Relaxed structures from a DFT study of interstitial Cu at the P core of the 30° Shockley partial in InP (F-43m)

They can include metastable forms and reference structures, such as a clean host or a free molecule. Learned potentials proposed many of the starting structures, and made any amorphous part.

The defect in the dipole's cell (CuIn288P288, charge +1), relaxed in r2SCAN:
577
Lattice="22.3452 -20.4671 0.9988 21.172 20.4671 -0.9253 0 0 16.707" pbc="T T T"
P 12.991 9.783 -0.406
In 27.55 7.218 -0.256
P 27.513 9.775 -0.257
In 15.433 10.627 -0.275
In 29.907 10.642 -0.341
P 17.894 6.387 -0.229
P 25.142 6.373 -0.196
In 20.317 7.228 -0.192
P 20.285 9.782 -0.207
In 22.7 10.629 -0.203
P 15.462 13.188 -0.248
P 22.7 13.186 -0.162
In 17.889 14.039 -0.171
In 25.106 14.036 -0.198
In 25.221 3.818 -0.135
P 17.962 16.597 -0.076
P 25.134 16.595 -0.114
In 20.385 17.466 -0.054
In 15.869 0.436 0.036
In 22.942 0.413 0.024
P 13.529 -0.488 0.142
In 27.996 -2.975 0.235
In 13.554 -3.046 0.294
P 30.528 -7.218 0.395
P 32.976 -3.737 0.369
In 11.176 -6.568 0.483
In 32.951 -6.313 0.486
P 11.225 -4.048 0.49
P 8.736 -7.281 0.619
In 6.347 -2.996 0.732
In 35.417 -2.923 0.85
P 6.399 -0.418 0.864
In 4.053 0.468 0.995
P 42.962 -0.442 1.103
In 40.566 0.424 1.17
P 35.619 -0.393 1.281
P 4.401 3.004 1.26
In 6.842 3.831 1.368
P 6.912 6.393 1.437
In 35.925 3.886 1.52
P 9.976 -0.635 1.628
P 35.968 6.437 1.56
In 9.35 7.217 1.641
P 33.521 3.128 1.69
In 31.146 7.286 1.703
P 31.129 9.833 1.73
In 11.796 10.68 1.67
P 11.932 2.902 1.79
P 14.226 6.381 1.752
P 28.762 6.386 1.827
In 16.663 7.231 1.844
P 16.651 9.786 1.824
In 26.312 10.625 1.838
In 14.338 3.826 1.858
In 28.827 3.826 1.888
P 21.524 6.376 1.902
In 23.938 7.223 1.892
P 23.903 9.779 1.882
In 19.075 10.632 1.88
P 19.09 13.19 1.92
P 26.305 13.183 1.875
In 21.506 14.042 1.936
P 31.263 -0.451 1.979
P 19.187 2.974 1.955
P 26.428 2.97 1.957
In 21.602 3.821 1.968
P 21.565 16.601 2.03
In 23.974 17.465 2.001
P 24.176 -0.442 2.109
In 19.352 0.425 2.135
In 26.577 0.416 2.071
P 16.95 -0.43 2.187
In 12.257 0.377 2.155
P 19.527 -17.483 2.302
In 21.929 -16.618 2.259
P 22.002 -14.061 2.341
In 21.994 -6.391 2.343
P 21.929 -3.837 2.264
In 17.105 -2.985 2.301
In 24.343 -2.992 2.271
In 33.508 0.662 2.334
In 17.198 -13.194 2.401
In 24.41 -13.203 2.355
P 17.201 -10.639 2.429
P 24.441 -10.648 2.378
In 19.607 -9.794 2.38
In 26.856 -9.798 2.429
P 19.583 -7.238 2.361
P 26.855 -7.243 2.388
In 14.753 -6.41 2.449
P 14.711 -3.851 2.41
P 29.232 -3.833 2.357
In 31.653 -2.946 2.394
In 29.275 -6.386 2.464
In 9.962 -3.106 2.475
P 31.727 -10.682 2.567
In 12.374 -9.821 2.567
P 12.356 -7.269 2.607
P 34.163 -7.216 2.6
In 7.531 -6.435 2.714
In 36.599 -6.396 2.829
P 7.557 -3.878 2.771
In 7.833 0.428 2.806
P 36.658 -3.839 2.92
In 39.104 -3.008 3.019
P 2.976 -0.44 3.103
P 39.37 -0.46 3.239
In 0.584 0.433 3.164
In 36.979 0.375 3.351
P 8.143 2.925 3.407
P 37.097 2.959 3.573
P 10.587 6.312 3.732
In 34.773 7.268 3.666
In 10.592 3.732 3.782
In 32.379 3.987 3.806
P 32.344 6.516 3.795
In 13.004 7.221 3.833
P 13.007 9.79 3.773
In 29.924 10.656 3.83
P 17.883 6.374 3.944
In 27.557 7.235 3.916
P 27.523 9.792 3.917
In 15.435 10.642 3.903
P 15.456 13.202 3.929
P 15.54 2.968 3.982
P 30.035 2.969 3.964
In 17.967 3.818 4.031
In 25.22 3.823 4.037
P 25.151 6.379 3.977
In 20.307 7.223 3.983
P 20.285 9.78 3.969
In 22.701 10.631 3.974
P 22.714 13.191 4.013
In 17.882 14.043 4.011
In 25.123 14.048 3.978
In 30.123 0.39 4.107
P 22.817 2.97 4.064
P 17.943 16.599 4.113
P 25.189 16.612 4.06
In 20.363 17.463 4.127
P 20.584 -0.439 4.208
P 27.732 -0.449 4.198
In 15.669 0.42 4.239
In 22.978 0.418 4.189
P 23.128 -17.476 4.343
In 20.722 -2.99 4.348
In 18.314 -16.629 4.4
In 25.541 -16.61 4.358
P 25.622 -14.054 4.444
In 20.791 -13.208 4.436
P 23.207 -7.242 4.439
P 18.32 -3.842 4.382
P 25.564 -3.845 4.38
In 27.983 -2.989 4.42
P 13.231 -0.446 4.379
P 18.387 -14.066 4.477
In 28.038 -13.198 4.524
P 20.811 -10.649 4.467
P 28.089 -10.64 4.525
In 16 -9.802 4.529
In 23.221 -9.797 4.464
P 15.976 -7.249 4.521
In 18.378 -6.397 4.452
In 25.625 -6.398 4.466
P 32.99 -3.727 4.542
In 13.48 -2.999 4.48
P 13.601 -10.655 4.622
In 30.516 -9.787 4.637
P 30.533 -7.218 4.568
In 11.114 -6.364 4.67
In 32.953 -6.307 4.659
P 11.059 -3.77 4.685
P 8.731 -7.255 4.793
In 6.431 -3.004 4.905
In 35.457 -2.967 5.021
P 6.738 -0.442 4.991
In 4.292 0.426 5.137
In 33.594 0.655 5.131
P 42.882 -0.445 5.292
In 40.491 0.427 5.372
P 4.445 2.981 5.421
P 35.841 -0.471 5.484
In 6.878 3.819 5.482
P 6.934 6.38 5.592
In 35.951 3.895 5.679
P 35.977 6.444 5.742
In 9.363 7.216 5.785
In 11.797 10.683 5.839
P 11.848 2.886 5.942
P 33.564 3.105 5.864
P 14.235 6.361 5.938
In 31.138 7.297 5.901
P 31.126 9.841 5.911
In 14.282 3.798 6.038
In 28.815 3.831 6.03
P 28.756 6.391 5.999
In 16.664 7.219 6.023
P 16.651 9.779 5.996
In 26.31 10.617 6.015
P 19.196 2.974 6.13
P 26.418 2.971 6.131
In 21.608 3.821 6.145
P 21.526 6.375 6.074
In 23.939 7.219 6.064
P 23.901 9.775 6.058
In 19.074 10.627 6.055
P 19.094 13.185 6.091
P 26.298 13.173 6.057
In 21.509 14.042 6.106
P 31.47 -0.38 6.181
P 21.572 16.601 6.193
In 23.98 17.473 6.157
P 16.973 -0.439 6.284
P 24.149 -0.446 6.302
In 19.368 0.423 6.27
In 26.539 0.418 6.272
In 21.917 -16.616 6.435
P 19.511 -17.481 6.479
P 21.997 -14.059 6.519
In 24.406 -13.196 6.53
P 19.581 -7.238 6.546
In 21.992 -6.394 6.525
P 14.713 -3.862 6.539
P 21.926 -3.84 6.451
P 29.259 -3.812 6.53
In 17.105 -2.992 6.457
In 24.338 -2.995 6.454
In 17.205 -13.19 6.578
P 17.203 -10.636 6.614
P 24.444 -10.641 6.554
In 19.609 -9.793 6.561
In 26.863 -9.791 6.605
P 26.866 -7.234 6.565
In 14.758 -6.418 6.608
In 29.289 -6.371 6.636
In 31.682 -2.902 6.568
In 12.106 0.396 6.567
P 31.73 -10.68 6.737
In 12.374 -9.828 6.703
P 12.359 -7.278 6.697
P 34.161 -7.214 6.776
In 7.526 -6.457 6.903
In 9.928 -3.11 6.913
In 36.597 -6.398 7.018
P 7.529 -3.908 6.993
P 36.646 -3.843 7.128
In 39.085 -2.993 7.207
P 3.003 -0.43 7.187
In 7.686 0.439 7.221
In 0.606 0.434 7.278
P 39.31 -0.442 7.462
In 36.918 0.454 7.606
P 8.099 2.959 7.585
P 9.935 -0.634 7.737
P 37.098 3.009 7.763
In 34.759 7.28 7.842
P 10.584 6.324 7.894
P 13.009 9.794 7.945
In 10.566 3.746 7.955
In 32.365 3.904 7.954
P 32.351 6.458 7.962
In 13.005 7.225 8.002
In 29.907 10.639 8.012
P 15.559 2.974 8.145
P 29.998 3.002 8.129
P 17.9 6.387 8.121
In 27.548 7.217 8.097
P 20.285 9.782 8.146
P 27.512 9.774 8.097
In 15.44 10.636 8.077
P 15.468 13.195 8.104
In 30.178 0.455 8.21
P 22.814 2.967 8.245
In 17.974 3.836 8.199
In 25.221 3.818 8.218
P 25.141 6.373 8.157
In 20.32 7.227 8.159
In 22.7 10.627 8.15
P 22.698 13.183 8.191
In 17.892 14.044 8.182
In 25.104 14.03 8.154
P 25.129 16.587 8.238
P 27.784 -0.432 8.343
P 17.963 16.6 8.277
In 20.386 17.467 8.297
P 20.537 -0.434 8.394
In 15.864 0.44 8.388
In 22.943 0.413 8.377
P 23.136 -17.477 8.506
In 25.554 -16.615 8.505
In 20.704 -2.986 8.525
P 13.525 -0.481 8.495
In 18.327 -16.619 8.585
P 25.631 -14.058 8.607
In 20.797 -13.205 8.616
P 20.818 -10.647 8.645
In 23.228 -9.796 8.642
P 23.215 -7.241 8.616
In 18.363 -6.392 8.631
In 25.632 -6.394 8.642
P 18.297 -3.835 8.561
P 25.578 -3.839 8.555
In 13.55 -3.039 8.649
In 27.996 -2.975 8.587
P 18.393 -14.059 8.657
In 28.054 -13.216 8.669
P 28.092 -10.654 8.697
In 15.983 -9.798 8.707
P 15.956 -7.241 8.702
P 30.529 -7.221 8.744
P 32.976 -3.737 8.721
P 13.573 -10.629 8.801
In 30.515 -9.79 8.8
In 11.177 -6.574 8.838
In 32.95 -6.313 8.835
P 11.228 -4.056 8.845
P 8.736 -7.284 8.973
In 6.344 -3.015 9.086
In 35.417 -2.923 9.203
P 6.39 -0.448 9.212
In 4.057 0.463 9.344
P 42.961 -0.441 9.453
In 40.565 0.424 9.521
P 35.619 -0.393 9.634
P 4.406 2.999 9.605
In 6.853 3.824 9.649
P 6.937 6.38 9.769
In 35.925 3.886 9.874
P 35.968 6.437 9.914
In 9.368 7.223 9.941
P 9.984 -0.644 9.979
P 33.521 3.128 10.044
In 11.801 10.685 10.011
P 11.895 2.926 10.087
P 14.257 6.383 10.102
In 31.145 7.286 10.057
P 31.129 9.833 10.085
In 14.311 3.826 10.2
In 28.827 3.826 10.242
P 28.761 6.386 10.18
In 16.682 7.232 10.199
In 23.937 7.222 10.246
P 16.657 9.788 10.175
P 23.903 9.779 10.236
In 19.079 10.634 10.233
In 26.311 10.624 10.192
P 26.304 13.181 10.229
P 31.263 -0.45 10.332
P 19.187 2.974 10.306
P 26.428 2.97 10.311
In 21.602 3.822 10.322
P 21.524 6.376 10.257
P 19.092 13.191 10.273
In 21.506 14.042 10.289
In 26.577 0.416 10.425
P 21.563 16.6 10.383
In 23.972 17.459 10.351
P 16.951 -0.431 10.536
P 24.176 -0.442 10.463
In 12.249 0.409 10.496
In 19.352 0.425 10.487
In 21.93 -16.619 10.606
P 21.93 -3.837 10.618
In 24.343 -2.992 10.625
P 19.528 -17.484 10.655
P 22.007 -14.062 10.696
In 24.419 -13.209 10.701
P 24.445 -10.652 10.732
In 19.607 -9.794 10.733
P 19.583 -7.239 10.714
P 26.857 -7.25 10.743
In 21.993 -6.391 10.695
P 29.231 -3.832 10.709
In 17.105 -2.985 10.653
In 31.652 -2.945 10.745
In 33.508 0.662 10.687
In 17.198 -13.194 10.754
P 17.201 -10.64 10.783
In 26.862 -9.807 10.776
In 14.753 -6.41 10.802
In 29.275 -6.385 10.809
P 14.711 -3.852 10.761
In 9.965 -3.112 10.828
P 31.731 -10.675 10.91
In 12.374 -9.823 10.921
P 12.356 -7.271 10.963
P 34.165 -7.211 10.951
In 7.532 -6.441 11.069
P 7.56 -3.886 11.125
In 7.832 0.41 11.131
In 36.602 -6.393 11.18
P 36.659 -3.836 11.273
In 39.105 -3.006 11.372
P 2.967 -0.445 11.447
In 0.578 0.431 11.514
P 39.37 -0.458 11.592
In 36.979 0.375 11.704
P 8.153 2.914 11.714
P 37.098 2.959 11.926
P 10.611 6.316 12.04
In 34.772 7.267 12.019
In 10.603 3.73 12.117
P 32.343 6.515 12.149
P 13.011 9.796 12.12
In 32.379 3.987 12.16
In 13.029 7.228 12.166
In 29.924 10.656 12.185
P 15.536 2.965 12.32
P 30.035 2.968 12.318
P 17.887 6.374 12.304
P 25.151 6.379 12.332
In 20.31 7.222 12.34
In 27.556 7.236 12.27
P 20.286 9.78 12.324
P 27.523 9.793 12.272
In 15.441 10.645 12.252
In 22.701 10.631 12.328
P 15.457 13.205 12.282
In 25.123 14.047 12.331
P 22.817 2.97 12.417
In 17.964 3.817 12.38
In 25.22 3.823 12.391
P 22.713 13.192 12.367
In 17.884 14.044 12.363
P 25.187 16.612 12.413
In 22.978 0.419 12.542
In 30.123 0.39 12.461
P 17.943 16.6 12.467
In 20.363 17.463 12.48
P 20.584 -0.438 12.561
P 27.732 -0.45 12.551
In 15.671 0.419 12.588
P 23.124 -17.477 12.695
In 25.537 -16.616 12.689
P 18.32 -3.842 12.735
P 25.564 -3.846 12.733
In 20.722 -2.99 12.701
P 13.23 -0.444 12.715
In 18.315 -16.629 12.752
P 18.388 -14.066 12.83
P 25.631 -14.061 12.802
In 20.792 -13.208 12.787
In 28.046 -13.208 12.817
P 20.811 -10.649 12.82
In 23.221 -9.797 12.814
P 23.207 -7.242 12.792
In 18.378 -6.397 12.805
In 25.625 -6.399 12.818
In 13.48 -2.998 12.828
In 27.983 -2.99 12.773
P 28.095 -10.652 12.883
In 16 -9.802 12.882
P 15.976 -7.25 12.874
P 30.531 -7.206 12.918
P 32.99 -3.723 12.895
P 13.601 -10.656 12.977
In 30.512 -9.77 12.961
In 11.114 -6.364 13.025
In 32.956 -6.302 13.008
P 11.06 -3.769 13.04
P 8.731 -7.255 13.15
In 6.431 -3.012 13.254
P 6.726 -0.439 13.322
In 35.458 -2.965 13.374
In 4.273 0.404 13.486
In 33.595 0.655 13.484
P 42.881 -0.444 13.646
In 40.49 0.428 13.726
In 6.82 3.739 13.736
P 35.842 -0.469 13.838
P 4.403 2.964 13.782
In 35.951 3.895 14.032
P 6.946 6.367 13.967
In 9.415 7.332 14.023
P 35.977 6.444 14.096
P 33.565 3.105 14.217
In 11.819 10.701 14.187
P 11.863 2.874 14.281
P 14.227 6.351 14.284
In 31.138 7.297 14.255
P 31.126 9.841 14.266
In 14.298 3.787 14.386
In 28.815 3.831 14.384
P 21.527 6.375 14.432
P 28.756 6.391 14.353
In 16.663 7.219 14.379
In 23.94 7.221 14.42
P 16.647 9.777 14.35
P 23.902 9.777 14.413
In 19.073 10.626 14.409
In 26.311 10.62 14.369
P 19.093 13.184 14.445
P 26.299 13.177 14.412
P 31.471 -0.379 14.535
P 19.195 2.974 14.481
P 26.418 2.97 14.484
In 21.608 3.821 14.498
In 21.508 14.041 14.46
P 21.57 16.6 14.547
In 23.978 17.469 14.513
P 16.972 -0.439 14.635
In 19.368 0.423 14.623
In 26.539 0.417 14.626
P 24.149 -0.446 14.655
P 19.512 -17.481 14.832
In 21.917 -16.615 14.788
P 21.926 -3.839 14.804
In 17.105 -2.993 14.81
In 24.338 -2.994 14.807
P 21.999 -14.058 14.871
In 17.205 -13.19 14.931
In 24.405 -13.192 14.88
P 24.443 -10.639 14.906
In 19.608 -9.792 14.914
P 19.581 -7.237 14.899
P 26.866 -7.235 14.917
In 21.991 -6.393 14.877
P 14.713 -3.861 14.888
P 29.259 -3.812 14.884
In 31.682 -2.902 14.923
In 12.126 0.383 14.908
P 17.202 -10.636 14.967
In 26.86 -9.791 14.956
In 14.759 -6.417 14.96
In 29.288 -6.371 14.991
P 31.729 -10.612 15.09
In 12.374 -9.827 15.057
P 12.36 -7.277 15.052
P 34.165 -7.202 15.129
In 7.526 -6.451 15.258
P 7.529 -3.898 15.348
In 9.928 -3.1 15.265
In 36.602 -6.393 15.371
Cu 8.448 5.219 15.408
P 36.648 -3.839 15.481
P 3.001 -0.433 15.547
In 7.676 0.411 15.548
In 39.087 -2.991 15.562
In 0.603 0.433 15.634
P 39.312 -0.44 15.817
In 36.919 0.454 15.96
P 8.13 2.982 15.995
P 9.939 -0.614 16.092
P 37.099 3.009 16.117
P 10.503 6.28 16.248
In 34.76 7.28 16.195
In 32.365 3.904 16.307
P 32.352 6.458 16.315
In 12.998 7.213 16.337
In 10.678 3.66 16.367
P 15.564 2.972 16.5
P 29.999 3.002 16.482
In 30.178 0.455 16.564
P 22.814 2.966 16.598
In 17.98 3.835 16.552
P 20.537 -0.434 16.748
P 27.784 -0.433 16.697
P 23.133 -17.476 16.863
In 18.327 -16.619 16.939
In 25.544 -16.605 16.88
P 18.296 -3.834 16.915
P 25.577 -3.837 16.907
In 20.703 -2.986 16.879
P 18.392 -14.059 17.01
P 25.622 -14.052 16.962
In 20.795 -13.204 16.969
In 28.034 -13.2 17.048
P 20.817 -10.647 16.997
In 23.226 -9.794 16.995
P 23.215 -7.239 16.968
In 18.363 -6.392 16.984
In 25.631 -6.391 16.994
P 28.088 -10.645 17.053
In 15.984 -9.797 17.06
P 15.956 -7.24 17.055
P 13.574 -10.629 17.154
In 30.506 -9.783 17.183
